Relaxed structures from a DFT study of these cases:
- Mg on Ga's site with added H near the interface of Al2O3 on Al0.25Ga0.75N(0001)
- Mg on Ga's site near the interface of Al2O3 on Al0.25Ga0.75N(0001)

They can include metastable forms and reference structures, such as a clean host or a free molecule. Learned potentials proposed many of the starting structures, and made any amorphous part.

A periodic cell (Al71Ga55H5MgN75O79, charge +1, net moment 1 μB), relaxed in r2SCAN:
286
Lattice="11.4785 0 0 -0.4415 11.47 0 -0.3357 -0.4538 23.5157" pbc="T T T"
N 3.486 0.891 0.008
N 5.576 3.182 0.03
N 2.529 3.999 0.111
N 10.952 4.795 0.119
N 7.848 5.498 0.07
N 0.794 10.092 0.062
N 0.353 1.682 0.196
N 8.724 2.401 0.153
N 4.705 6.295 0.205
N 6.917 8.598 0.185
N 6.532 0.169 0.31
N 1.73 7.087 0.282
N 10.04 7.847 0.331
N 3.942 9.335 0.254
N 9.11 10.924 0.331
Al 5.17 1.459 0.723
Ga 2.175 2.181 0.722
Ga 7.352 3.722 0.689
Ga 10.476 3.006 0.752
Ga 4.317 4.469 0.765
Ga 1.223 5.258 0.805
Ga 9.573 6.004 0.816
Ga 6.537 6.766 0.776
Al 3.481 7.579 0.849
Ga 2.557 10.627 0.759
Ga 10.953 11.341 0.808
Al 8.278 0.723 0.879
Ga 0.35 8.356 0.862
Ga 8.663 9.093 0.903
Al 5.66 9.843 0.856
N 5.163 1.395 2.666
N 2.147 2.172 2.697
N 10.511 2.968 2.703
N 7.39 3.724 2.681
N 4.31 4.49 2.721
N 6.514 6.801 2.727
N 3.387 7.563 2.738
N 5.65 9.9 2.741
N 2.539 10.671 2.725
N 8.232 0.689 2.756
N 1.239 5.309 2.759
N 9.607 6.015 2.771
N 0.382 8.307 2.81
N 8.717 9.093 2.822
N 10.946 11.372 2.752
Al 6.496 0.189 3.337
Al 3.436 0.936 3.332
Ga 5.631 3.194 3.316
Ga 2.544 3.977 3.34
Ga 7.819 5.501 3.347
Ga 4.746 6.284 3.345
Ga 3.862 9.37 3.344
Ga 0.361 1.699 3.353
Ga 8.73 2.479 3.352
Ga 10.95 4.744 3.372
Al 1.675 7.048 3.383
Ga 10.053 7.807 3.395
Ga 6.936 8.582 3.393
Ga 0.8 10.116 3.406
Ga 9.156 10.901 3.384
N 6.518 0.186 5.24
N 3.4 0.898 5.251
N 0.313 1.719 5.314
N 8.781 2.484 5.313
N 5.637 3.213 5.275
N 2.543 3.978 5.295
N 10.937 4.695 5.325
N 7.79 5.538 5.293
N 4.788 6.315 5.304
N 1.651 7.047 5.298
N 6.964 8.566 5.338
N 3.832 9.393 5.297
N 9.168 10.86 5.33
N 10.006 7.837 5.369
N 0.815 10.113 5.372
Ga 8.281 0.691 5.926
Ga 5.172 1.432 5.898
Ga 2.097 2.193 5.94
Al 10.505 2.956 5.947
Ga 7.406 3.731 5.912
Ga 4.319 4.509 5.884
Ga 1.219 5.249 5.944
Ga 9.588 5.984 5.906
Al 6.527 6.809 5.897
Ga 3.438 7.587 5.906
Ga 0.311 8.317 5.923
Al 8.692 9.122 5.918
Ga 5.625 9.877 5.909
Al 2.551 10.637 5.923
Ga 11.378 -0.077 5.961
N 4.275 4.501 7.83
N 9.587 5.877 7.807
N 6.554 6.816 7.79
N 8.641 9.213 7.773
N 2.594 10.634 7.825
N -0.058 -0.047 7.927
N 8.282 0.737 7.893
N 5.165 1.452 7.856
N 2.065 2.228 7.925
N 10.508 2.888 7.864
N 7.418 3.68 7.872
N 1.267 5.224 7.923
N 3.491 7.63 7.862
N 0.49 8.355 7.943
N 5.562 9.905 7.862
Ga 5.622 3.236 8.437
Ga 7.837 5.49 8.447
Ga 4.798 6.294 8.412
Mg 9.766 7.728 8.431
Ga 6.931 8.654 8.426
Ga 6.51 0.207 8.496
Ga 3.415 0.943 8.512
Al 0.336 1.694 8.541
Al 8.753 2.462 8.46
Al 2.583 3.966 8.474
Ga 10.909 4.714 8.494
Ga 1.804 6.999 8.507
Al 3.864 9.393 8.476
Ga 9.177 10.9 8.492
Ga 0.865 10.195 8.552
H -0.007 8.159 8.817
N 4.785 6.28 10.337
N 8.784 2.481 10.369
N 5.607 3.279 10.38
N 2.664 3.986 10.386
N 7.834 5.549 10.407
N 6.954 8.703 10.372
N 3.87 9.424 10.377
N 6.474 0.213 10.489
N 3.381 0.897 10.488
N 0.317 1.685 10.499
N 10.897 4.701 10.471
N 1.719 7.037 10.478
N 10.107 7.762 10.458
N 0.868 10.06 10.514
N 9.226 10.89 10.468
Ga 7.403 3.742 10.895
Ga 1.248 5.208 10.882
Ga 6.524 6.871 10.946
Ga 5.132 1.525 11.033
Al 10.482 2.945 11.03
Al 4.387 4.568 10.992
Ga 3.518 7.603 10.977
Ga 8.783 9.09 10.991
Al 5.616 9.904 10.994
Ga 8.295 0.686 11.055
Ga 2.097 2.239 11.063
Al 2.57 10.608 11.12
Ga -0.045 -0.175 11.192
Ga 9.571 6.027 11.162
Ga 0.353 8.258 11.167
O 7.331 3.41 12.742
O 1.192 5.015 12.716
O 6.613 7.327 12.722
O 5.367 9.898 12.738
O 4.723 4.751 12.767
O 3.885 7.485 12.782
O 9.071 8.959 12.83
O 4.756 2.018 12.856
O 10.427 3.022 12.86
O 2.601 10.783 12.923
O 1.894 2.443 12.986
O 9.015 6.082 13.021
O -0.254 10.732 13.006
O 0.263 7.886 13.068
H 8.532 0.686 13.353
Al 8.17 7.63 13.548
Al 5.694 3.384 13.635
Al 8.784 2.99 13.685
Al 0.549 3.593 13.66
Al 5.346 8.273 13.696
Al 3.994 6.041 13.802
Al 0.859 6.381 13.794
Al 4.177 10.691 13.825
Al 3.333 2.155 13.989
Al 10.585 9.163 13.952
O 8.705 1.164 14.244
Al 1.16 11.145 14.193
O -0.346 5.355 14.595
O 2.423 6.162 14.667
O 5.482 0.393 14.82
Al 9.356 5.712 14.821
O 6.975 8.556 14.752
O 4.21 3.482 14.879
O 5.122 6.76 14.914
O 4.258 9.28 14.868
O 3.059 0.712 15.025
O 0.461 0.81 15.031
O 9.615 7.605 14.988
O 6.787 2.849 15.071
O 9.06 3.934 15.081
O 0.746 9.653 15.133
O 9.469 10.19 15.104
Al 10.237 0.415 15.166
O 0.887 3.369 15.388
Al 6.934 1.073 15.466
O 7.531 5.834 15.533
Al 7.997 9.554 15.839
Al 6.517 7.227 16.013
Al 7.51 4.132 16.204
Al -0.099 4.744 16.331
O 7.278 11.081 16.34
Al 4.415 0.751 16.387
Al 2.358 6.355 16.435
Al 0.532 1.944 16.509
O 10.165 1.426 16.56
Al 4.33 3.85 16.62
Al 4.027 9.015 16.559
O 2.51 8.102 16.732
O 9.753 5.698 16.808
Al 0.988 9.119 16.788
O 0.74 6.15 16.883
Al 9.652 7.482 16.916
O 7.987 8.185 16.975
O 6.085 1.32 17.056
O 3.774 2.273 17.2
O 5.932 4.391 17.226
O 5.314 7.937 17.222
O 3.264 5.117 17.301
O 10.799 8.793 17.305
O 3.923 10.644 17.293
O -0.203 3.403 17.533
O 8.486 3.717 17.682
Al 7.146 0.291 17.928
O 1.389 1.234 17.898
Al 9.606 2.391 17.919
O 1.564 9.798 18.377
O 8.497 1.093 18.604
Al 9.088 5.257 18.566
Al 3.39 2.273 18.935
O 9.72 7.117 18.859
Al 5.064 7.576 18.949
Al 10.257 9.196 18.991
Al 1.492 -0.08 19.072
Al 5.915 4.559 19.058
O 5.884 10.697 19.065
O 2.125 3.564 19.216
Al 2.917 5.224 19.249
O 8.654 10.017 19.184
Al 4.058 10.56 19.21
O -0.657 10.904 19.201
Al 0.283 3.348 19.321
O 4.653 5.908 19.299
O 3.735 8.719 19.258
O 3.375 0.53 19.443
O 10.552 2.048 19.439
O 1.684 6.558 19.361
O 10.658 4.841 19.474
Al 1.936 8.363 19.534
Al 9.831 0.386 19.564
O 4.858 3.19 19.558
O 7.539 5.14 19.579
Al -0.182 6.569 19.696
Al 7.09 9.603 19.725
O 6.492 8.006 19.806
O 0.11 8.417 19.956
O 1.569 -0.339 21.012
O 6.72 1.979 21.226
O 0.537 3.512 21.207
O 3.043 5.033 21.168
O 3.967 10.531 21.174
O 9.283 0.526 21.285
O 2.038 8.59 21.349
O 3.405 2.203 21.384
O 5.799 4.687 21.435
Al 3.164 0.372 21.549
Al 5.252 2.857 21.464
O 8.934 3.766 21.468
Al 7.594 5.055 21.526
O 10.806 6.277 21.455
O 7.217 9.684 21.493
O 8.015 6.849 21.609
O 4.812 7.559 21.593
O 10.004 9.196 21.61
Al 0.462 9.524 21.626
Al 2.23 3.551 21.747
Al 10.592 4.457 21.723
Al 8.335 2.038 21.778
Al 6.617 7.994 21.758
Al 4.462 5.813 21.856
Al 3.661 8.923 21.905
Al 9.626 7.458 22.02
Al 8.733 10.395 22.029
H 0.012 1.203 22.689
H 6.229 -0.3 22.799
H 1.356 6.661 22.777

A periodic cell (Al71Ga55H5MgN75O79, charge +1, net moment 1 μB), relaxed in r2SCAN:
286
Lattice="11.4785 0 0 -0.4415 11.47 0 -0.3357 -0.4538 23.5157" pbc="T T T"
N 3.488 0.89 0.014
N 5.576 3.179 0.05
N 2.527 4.002 0.118
N 10.944 4.797 0.105
N 7.84 5.496 0.069
N 0.799 10.093 0.057
N 0.352 1.688 0.189
N 8.717 2.403 0.151
N 4.707 6.292 0.197
N 6.919 8.595 0.188
N 3.944 9.332 0.249
N 6.531 0.167 0.311
N 1.732 7.083 0.27
N 10.037 7.846 0.328
N 9.109 10.924 0.332
Al 5.169 1.457 0.724
Ga 2.178 2.181 0.716
Ga 10.472 3.01 0.739
Ga 7.344 3.722 0.681
Ga 4.315 4.47 0.758
Ga 1.214 5.258 0.792
Ga 9.567 6.001 0.8
Ga 6.532 6.764 0.768
Al 3.482 7.577 0.834
Ga 0.353 8.356 0.842
Ga 2.562 10.626 0.75
Ga 10.956 11.344 0.792
Al 8.276 0.723 0.873
Ga 8.664 9.094 0.898
Al 5.659 9.841 0.85
N 5.168 1.392 2.672
N 2.149 2.17 2.694
N 10.511 2.97 2.699
N 7.393 3.726 2.688
N 4.311 4.489 2.721
N 1.236 5.304 2.749
N 6.517 6.793 2.726
N 3.396 7.559 2.724
N 5.653 9.896 2.74
N 2.549 10.67 2.714
N 10.95 11.377 2.736
N 8.233 0.688 2.754
N 9.61 6.01 2.759
N 0.395 8.308 2.786
N 8.724 9.089 2.825
Al 6.498 0.184 3.335
Al 3.439 0.932 3.329
Ga 0.364 1.701 3.347
Ga 8.732 2.479 3.347
Ga 5.631 3.191 3.314
Ga 2.541 3.975 3.334
Ga 7.828 5.502 3.346
Ga 4.745 6.281 3.342
Ga 3.861 9.364 3.337
Ga 10.95 4.744 3.372
Al 1.683 7.044 3.366
Ga 10.08 7.797 3.367
Ga 6.935 8.575 3.376
Ga 0.807 10.119 3.384
Ga 9.166 10.906 3.363
N 6.525 0.174 5.243
N 3.407 0.898 5.248
N 0.314 1.722 5.308
N 8.786 2.48 5.311
N 5.643 3.21 5.274
N 2.542 3.976 5.289
N 10.934 4.699 5.332
N 7.806 5.539 5.3
N 4.792 6.309 5.302
N 1.67 7.031 5.263
N 10.051 7.821 5.334
N 6.979 8.552 5.332
N 3.834 9.384 5.292
N 0.827 10.135 5.328
N 9.177 10.846 5.319
Al 8.743 9.07 5.786
Ga -0.084 -0.08 5.948
Ga 8.29 0.692 5.908
Ga 5.174 1.427 5.899
Ga 2.101 2.193 5.94
Ga 7.41 3.732 5.915
Ga 4.316 4.503 5.883
Ga 1.222 5.257 5.95
Ga 9.6 6.003 5.924
Al 6.524 6.797 5.894
Ga 3.427 7.577 5.913
Ga 0.372 8.335 5.942
Ga 5.62 9.861 5.9
Al 2.551 10.636 5.92
Al 10.509 2.957 5.95
H 7.901 9.988 7.428
N 8.576 9.273 7.725
N 4.268 4.484 7.826
N 9.586 5.949 7.841
N 6.525 6.776 7.79
N 2.584 10.623 7.82
N -0.025 -0.039 7.916
N 8.295 0.704 7.886
N 5.167 1.438 7.851
N 2.071 2.233 7.918
N 10.504 2.892 7.862
N 7.425 3.679 7.868
N 1.25 5.228 7.924
N 3.446 7.617 7.866
N 0.407 8.352 7.861
N 5.582 9.868 7.861
Ga 5.623 3.226 8.442
Ga 4.743 6.277 8.417
Ga 6.498 0.194 8.512
Ga 3.402 0.926 8.514
Al 0.355 1.705 8.546
Al 8.749 2.457 8.463
Al 2.57 3.973 8.48
Ga 10.897 4.727 8.505
Ga 7.846 5.493 8.473
Ga 1.669 7.067 8.5
Mg 10.032 7.825 8.457
Ga 6.849 8.537 8.498
Al 3.845 9.378 8.47
Ga 0.839 10.088 8.537
Ga 9.272 11.005 8.577
N 4.767 6.272 10.335
N 8.778 2.452 10.353
N 5.603 3.263 10.378
N 2.654 3.98 10.39
N 7.811 5.523 10.425
N 6.933 8.68 10.396
N 3.858 9.411 10.368
N 6.463 0.198 10.47
N 3.369 0.889 10.484
N 0.308 1.68 10.496
N 10.875 4.693 10.478
N 1.693 7.031 10.478
N 10.053 7.758 10.511
N 0.857 10.045 10.507
N 9.227 10.881 10.482
Ga 7.404 3.705 10.925
Ga 1.233 5.202 10.89
Ga 5.119 1.513 11.04
Al 4.381 4.555 10.993
Ga 6.498 6.833 10.992
Ga 3.491 7.594 10.981
Ga 8.744 9.099 11.021
Al 5.588 9.903 11.006
Ga 8.269 0.687 11.084
Ga 2.089 2.232 11.076
Al 10.462 2.929 11.052
Al 2.557 10.597 11.121
Ga -0.035 -0.181 11.213
Ga 9.541 6.011 11.19
Ga 0.332 8.253 11.153
H 8.312 0.634 12.618
O 4.757 4.764 12.747
O 1.173 4.995 12.72
O 6.605 7.335 12.742
O 5.342 9.902 12.741
O 7.343 3.347 12.753
O 3.882 7.471 12.78
O 9.064 8.961 12.841
O 4.735 2.024 12.854
O 10.41 2.975 12.875
O 2.597 10.782 12.914
O 1.872 2.427 12.992
O 9.002 6.094 13.023
O -0.237 10.724 13.003
O 0.247 7.878 13.062
Al 5.697 3.385 13.632
Al 8.162 7.632 13.58
Al 0.515 3.575 13.678
Al 5.324 8.286 13.711
Al 8.769 2.853 13.759
Al 3.997 6.023 13.809
Al 0.848 6.373 13.791
Al 4.171 10.733 13.843
Al 3.318 2.172 13.994
Al 10.592 9.181 13.972
Al 1.151 11.157 14.2
O 8.694 1.272 14.611
O -0.353 5.338 14.596
O 2.415 6.167 14.66
O 5.553 0.4 14.82
O 4.147 3.552 14.839
Al 9.345 5.695 14.809
O 6.97 8.559 14.765
O 5.107 6.768 14.926
O 4.245 9.302 14.873
O 3.104 0.69 14.999
O 9.615 7.597 14.991
O 0.445 0.799 15.069
O 6.694 2.913 15.089
O 9.037 3.944 15.069
O 0.754 9.648 15.129
O 9.479 10.189 15.123
Al 10.172 0.444 15.263
Al 7.051 1.086 15.442
O 0.874 3.352 15.409
O 7.533 5.851 15.525
Al 8.005 9.545 15.856
Al 6.515 7.23 16.022
Al 7.502 4.139 16.187
Al -0.104 4.741 16.337
Al 4.519 0.758 16.359
Al 2.361 6.358 16.427
O 7.276 11.018 16.419
Al 0.556 1.931 16.559
Al 4.349 3.873 16.583
Al 4.034 9.034 16.565
O 2.52 8.105 16.744
O 10.306 1.288 16.782
O 9.755 5.69 16.82
Al 0.995 9.116 16.782
O 0.741 6.154 16.874
Al 9.656 7.473 16.914
O 6.153 1.346 17.042
O 7.994 8.167 16.987
O 3.816 2.275 17.123
O 5.93 4.433 17.223
O 5.315 7.949 17.228
O 3.268 5.119 17.297
O 10.81 8.783 17.304
O 3.954 10.667 17.302
O -0.204 3.414 17.556
O 8.486 3.708 17.675
Al 7.161 0.297 17.942
O 1.517 1.331 17.999
Al 9.608 2.39 17.957
O 1.571 9.813 18.368
Al 9.078 5.252 18.561
O 8.482 1.117 18.664
Al 3.254 2.234 18.797
O 9.725 7.116 18.866
Al 5.067 7.584 18.949
Al 5.887 4.551 19.042
Al 10.275 9.216 18.976
Al 1.52 -0.08 19.106
O 5.899 10.711 19.095
O 2.103 3.594 19.215
Al 2.92 5.226 19.242
O 8.679 10.026 19.212
Al 4.083 10.576 19.218
O -0.634 10.929 19.182
Al 0.277 3.363 19.339
O 4.646 5.921 19.313
O 3.743 8.735 19.27
O 1.682 6.566 19.359
O 3.398 0.534 19.476
O 10.556 2.063 19.486
O 4.789 3.191 19.521
O 10.638 4.841 19.511
Al 1.945 8.37 19.525
Al 9.844 0.395 19.568
O 7.521 5.13 19.573
Al -0.183 6.579 19.697
Al 7.104 9.606 19.723
O 6.498 8.01 19.808
O 0.116 8.436 19.955
O 1.579 -0.34 21.022
O 6.694 1.981 21.233
O 0.539 3.521 21.222
O 3.033 5.042 21.173
O 3.982 10.535 21.194
O 9.286 0.529 21.296
O 2.044 8.588 21.346
O 3.403 2.21 21.433
Al 5.209 2.856 21.389
O 5.784 4.672 21.425
Al 3.18 0.38 21.545
O 8.918 3.765 21.468
Al 7.579 5.047 21.502
O 10.815 6.293 21.462
O 7.224 9.678 21.498
O 8.012 6.84 21.609
O 4.819 7.559 21.598
O 10.012 9.198 21.622
Al 0.468 9.519 21.621
Al 2.231 3.557 21.747
Al 10.582 4.467 21.694
Al 8.324 2.037 21.764
Al 4.46 5.813 21.84
Al 6.619 7.993 21.751
Al 3.666 8.924 21.897
Al 9.622 7.461 22.013
Al 8.737 10.395 22.026
H 0.012 1.217 22.682
H 6.221 -0.302 22.8
H 1.36 6.652 22.765

A periodic cell (Al71Ga55H5MgN75O79, charge +1, net moment 1 μB), relaxed in r2SCAN:
286
Lattice="11.4785 0 0 -0.4415 11.47 0 -0.3357 -0.4538 23.5157" pbc="T T T"
N 3.491 0.897 0.002
N 5.581 3.187 0.036
N 2.533 4.002 0.111
N 10.953 4.8 0.123
N 7.854 5.502 0.077
N 0.797 10.098 0.055
N 0.353 1.693 0.195
N 8.728 2.408 0.162
N 4.712 6.296 0.207
N 6.92 8.597 0.188
N 3.947 9.338 0.246
N 6.535 0.172 0.309
N 1.735 7.087 0.279
N 10.043 7.849 0.33
N 9.109 10.926 0.327
Al 5.174 1.463 0.722
Ga 2.179 2.184 0.719
Ga 7.356 3.73 0.699
Ga 2.564 10.632 0.75
Ga 10.479 3.015 0.762
Ga 4.32 4.472 0.767
Ga 1.224 5.259 0.806
Ga 9.578 6.009 0.824
Ga 6.542 6.767 0.785
Al 3.487 7.583 0.842
Ga 10.954 11.348 0.797
Al 8.28 0.726 0.879
Ga 0.355 8.361 0.854
Ga 8.667 9.096 0.903
Al 5.663 9.845 0.854
N 5.17 1.403 2.666
N 2.152 2.176 2.694
N 10.515 2.983 2.717
N 7.397 3.74 2.697
N 4.313 4.496 2.724
N 6.525 6.801 2.741
N 3.399 7.567 2.728
N 5.656 9.903 2.74
N 2.554 10.68 2.709
N 10.947 11.384 2.737
N 8.234 0.696 2.756
N 1.237 5.308 2.76
N 9.615 6.028 2.785
N 0.393 8.316 2.798
N 8.723 9.1 2.822
Al 6.499 0.192 3.337
Al 3.443 0.941 3.329
Ga 0.367 1.705 3.35
Ga 5.635 3.2 3.318
Ga 2.547 3.98 3.341
Ga 4.75 6.29 3.349
Ga 3.866 9.373 3.342
Ga 8.732 2.483 3.353
Ga 10.95 4.757 3.392
Ga 7.835 5.514 3.37
Al 1.686 7.051 3.368
Ga 10.071 7.826 3.397
Ga 6.943 8.589 3.397
Ga 0.81 10.133 3.383
Ga 9.163 10.909 3.379
N 6.518 0.186 5.24
N 3.409 0.908 5.247
N 0.315 1.732 5.31
N 8.781 2.487 5.315
N 5.646 3.221 5.279
N 2.544 3.98 5.295
N 7.829 5.558 5.345
N 4.8 6.316 5.307
N 1.677 7.034 5.26
N 6.973 8.569 5.342
N 3.835 9.393 5.294
N 0.832 10.154 5.322
N 9.172 10.87 5.324
N 10.919 4.724 5.374
N 10.038 7.871 5.372
Ga 8.28 0.692 5.921
Ga 5.175 1.435 5.898
Ga 2.1 2.195 5.94
Al 10.502 2.954 5.942
Ga 7.413 3.734 5.914
Ga 4.32 4.512 5.885
Ga 1.234 5.264 5.945
Ga 9.618 6.066 5.911
Al 6.527 6.819 5.907
Ga 3.436 7.586 5.913
Ga 0.393 8.353 5.927
Al 8.701 9.134 5.918
Ga 5.625 9.876 5.914
Al 2.555 10.645 5.918
Ga 11.388 -0.076 5.951
N 4.274 4.495 7.83
N 6.533 6.811 7.798
N 0.484 8.359 7.835
N 8.642 9.22 7.772
N 2.588 10.631 7.82
N -0.062 -0.066 7.918
N 8.264 0.738 7.888
N 5.158 1.444 7.855
N 2.058 2.226 7.925
N 10.499 2.855 7.858
N 7.417 3.676 7.874
N 1.266 5.219 7.923
N 9.598 5.883 7.931
N 3.459 7.618 7.867
N 5.563 9.887 7.866
Ga 5.608 3.222 8.439
Ga 4.757 6.298 8.416
Mg 10.11 8.067 8.417
Ga 6.95 8.64 8.433
Ga 6.496 0.191 8.495
Ga 3.401 0.925 8.51
Al 0.342 1.657 8.54
Al 8.74 2.449 8.469
Al 2.584 3.964 8.475
Ga 10.98 4.609 8.501
Ga 7.747 5.474 8.47
Ga 1.696 7.062 8.495
Al 3.851 9.38 8.468
Ga 0.846 10.104 8.523
Ga 9.164 10.919 8.484
H 9.739 6.349 8.836
N 4.769 6.267 10.34
N 8.775 2.462 10.374
N 5.595 3.263 10.381
N 2.656 3.971 10.388
N 7.812 5.527 10.417
N 10.059 7.709 10.449
N 6.933 8.688 10.375
N 3.853 9.411 10.373
N 6.462 0.2 10.488
N 3.367 0.881 10.488
N 0.306 1.666 10.496
N 10.889 4.676 10.47
N 1.702 7.023 10.475
N 0.849 10.034 10.503
N 9.212 10.865 10.461
Ga 7.389 3.716 10.903
Ga 1.245 5.201 10.881
Ga 5.116 1.508 11.033
Al 10.474 2.92 11.039
Al 4.376 4.556 10.995
Ga 6.502 6.861 10.954
Ga 3.495 7.592 10.969
Ga 8.757 9.059 10.984
Al 5.595 9.891 10.99
Ga 8.283 0.661 11.058
Ga 2.087 2.224 11.061
Ga 0.323 8.229 11.118
Al 2.548 10.589 11.112
Ga -0.054 -0.2 11.18
Ga 9.546 5.998 11.201
O 7.322 3.395 12.747
O 1.176 5.006 12.714
O 6.605 7.316 12.728
O 5.353 9.89 12.736
O 4.714 4.74 12.77
O 3.877 7.476 12.777
O 9.06 8.943 12.822
O 4.745 2.008 12.856
O 10.416 3.012 12.865
O 2.587 10.776 12.919
O 1.884 2.434 12.985
O 8.995 6.06 13.035
O 0.238 7.874 13.049
O -0.269 10.727 13.002
H 8.524 0.676 13.354
Al 5.683 3.373 13.639
Al 8.16 7.622 13.557
Al 8.774 2.98 13.694
Al 0.54 3.584 13.661
Al 5.334 8.267 13.695
Al 3.983 6.036 13.799
Al 0.844 6.379 13.785
Al 4.163 10.685 13.823
Al 10.578 9.155 13.935
Al 3.322 2.146 13.989
O 8.697 1.154 14.244
Al 1.15 11.135 14.186
O -0.355 5.351 14.598
O 2.41 6.158 14.662
O 5.474 0.384 14.819
Al 9.347 5.702 14.835
O 6.963 8.55 14.755
O 4.202 3.47 14.881
O 5.11 6.753 14.915
O 4.247 9.274 14.867
O 3.052 0.702 15.025
O 0.454 0.801 15.028
O 9.597 7.594 14.988
O 6.781 2.84 15.073
O 9.053 3.925 15.088
O 0.738 9.642 15.126
O 9.461 10.18 15.096
Al 10.231 0.404 15.164
O 0.881 3.362 15.387
Al 6.926 1.063 15.466
O 7.521 5.825 15.539
Al 7.99 9.547 15.838
Al 6.505 7.22 16.014
Al 7.501 4.122 16.21
Al -0.102 4.738 16.331
O 7.275 11.075 16.34
Al 4.407 0.746 16.389
Al 2.35 6.35 16.43
Al 0.526 1.936 16.505
O 10.159 1.42 16.556
Al 4.322 3.843 16.621
Al 4.019 9.01 16.559
O 2.502 8.096 16.731
O 9.748 5.694 16.809
Al 0.98 9.116 16.784
O 0.735 6.142 16.888
Al 9.644 7.479 16.918
O 7.979 8.181 16.977
O 6.08 1.313 17.056
O 3.77 2.268 17.208
O 5.925 4.383 17.227
O 5.306 7.933 17.222
O 3.259 5.114 17.299
O 10.791 8.79 17.303
O 3.918 10.639 17.293
O -0.208 3.397 17.533
O 8.481 3.712 17.686
Al 7.145 0.287 17.927
O 1.379 1.223 17.891
Al 9.603 2.386 17.918
O 1.558 9.795 18.373
O 8.495 1.089 18.604
Al 9.087 5.252 18.567
Al 3.4 2.273 18.946
O 9.717 7.114 18.859
Al 5.061 7.573 18.95
Al 10.254 9.194 18.991
Al 1.489 -0.082 19.068
Al 5.917 4.558 19.057
O 5.882 10.692 19.064
O 2.127 3.559 19.219
Al 2.916 5.223 19.248
O 8.651 10.015 19.186
Al 4.056 10.557 19.208
O -0.66 10.9 19.205
Al 0.282 3.344 19.321
O 4.652 5.904 19.297
O 3.732 8.716 19.258
O 3.373 0.528 19.441
O 10.549 2.045 19.44
O 1.682 6.556 19.362
O 10.658 4.838 19.473
Al 1.933 8.361 19.531
Al 9.829 0.384 19.566
O 4.868 3.187 19.563
O 7.538 5.138 19.581
Al -0.183 6.566 19.694
Al 7.087 9.599 19.724
O 6.491 8.002 19.805
O 0.108 8.414 19.954
O 1.57 -0.337 21.009
O 6.723 1.976 21.235
O 0.537 3.511 21.208
O 3.045 5.034 21.169
O 3.967 10.532 21.17
O 9.282 0.527 21.287
O 2.038 8.591 21.345
O 3.409 2.205 21.38
O 5.802 4.687 21.441
Al 3.165 0.373 21.544
Al 5.258 2.858 21.469
O 8.935 3.766 21.472
Al 7.596 5.055 21.528
O 10.805 6.276 21.454
O 7.214 9.681 21.492
O 8.015 6.849 21.61
O 4.813 7.558 21.592
O 10.003 9.196 21.609
Al 0.462 9.526 21.622
Al 2.232 3.553 21.745
Al 10.593 4.457 21.725
Al 8.338 2.039 21.785
Al 6.617 7.992 21.76
Al 4.465 5.813 21.858
Al 3.662 8.923 21.898
Al 9.627 7.458 22.019
Al 8.73 10.393 22.027
H 0.009 1.224 22.688
H 6.231 -0.297 22.799
H 1.362 6.657 22.774
